First-principles data

## Al6IrSr in P4/mmm, no. 123
r²SCAN results
elastic constant (C11): 153 GPa
elastic constant (C12): 42.5 GPa
elastic constant (C13): 55.3 GPa
elastic constant (C33): 142 GPa
elastic constant (C44): 50.3 GPa
elastic constant (C66): 44.7 GPa